Computed values

According to r²SCAN+rVV10, BiSbSnTe4 in #11 has a ⟨d⟩ from the Sn site to its 6 NNs of 3.146 Å.

According to rev-vdW-DF2, Sn3Te8Ti in #12 has a ⟨d⟩ from the Sn site to its 6 NNs of 3.025 Å.

At the r²SCAN+D3(BJ) level, HfZr2SnTe8 in P2/m shows a ⟨d⟩ from the Sn site to its 6 NNs of 2.951 Å.

At the r²SCAN+rVV10 level, Se4SnW in #10 shows a ⟨d⟩ from the Sn site to its 6 NNs of 2.757 Å.

According to r2SCAN, SSe3Sn4 in #5 has a ⟨d⟩ from the Sn site to its 6 NNs of 3.054 Å.

At the r2SCAN level, N3Sc2Sn in #164 (remark: doubtful) shows a ⟨d⟩ from the Sn site to its 6 NNs of 2.223 Å.